First-principles data

surface-fluorinated monoclinic ZrO₂(1̄11) (F coverage: 18.0 atoms/nm²), ligand transfer F* + HCOOH → HCOO* + HF, which hands HCOO to a top Zr atom (originally bonded to 5 F and 3 O), cell area 1.33 nm² / r2SCAN+rVV10 (remark: the starting site has a lower form; the surface is metastable, as it has a lower form) / interatomic O-Zr distance in the activated complex (bond made by the reaction) 2.51 angstrom / interatomic H-F distance in the activated complex (bond made by the reaction) 1.09 angstrom / H-O separation at the saddle point (bond broken in the reaction) 1.26 angstrom / F-Zr separation at the saddle point (bond broken in the reaction) 2.16 angstrom / lower bound on the imaginary frequency of the transition state 184 cm^-1